Q: What does GGA-PBEsol give for substitutional Cd (Cd_Co) in Co (Fm-3m, #225) (1 in 27)?
A: The density of states within about 0.4 eV of the Fermi level is 1.058 states/eV per atom, the spin polarisation near the Fermi level is -61.90 %, the net spin moment of the cell is 41.88 μB and the largest spin moment on one atom is 1.714 μB.

Q: What does LDA give for a neutral W vacancy defect (Vac_W) in tantalum tungsten molybdenum phosphide TaWMoP3 (R3, #146) (24-atom cell)?
A: The density of states within about 0.4 eV of the Fermi level is 0.367 states/eV per atom.